First-principles data

With TASK on r2SCAN geometries, we obtain for InGaZnO4 (R3m) with W on 6.25% of the Zn sites (7.7×10²⁰ cm⁻³) (crystal with Ga and Zn in separate layers, periodic array of neutral dopants, at the undoped r2SCAN lattice, site symmetry 3m, no spin-orbit coupling) (remark: not checked against measurements) a mean energy of the majority-spin W d level in the conduction band (above the valence band edge) of 4.76 eV, a bottom of the majority-spin W d level in the conduction band (above the valence band edge) of 4.72 eV, a top of the majority-spin W d level in the conduction band (above the valence band edge) of 4.78 eV, a filling of the majority-spin W d level in the conduction band of 0.0 % and a share on W of the majority-spin W d level in the conduction band of 62 %.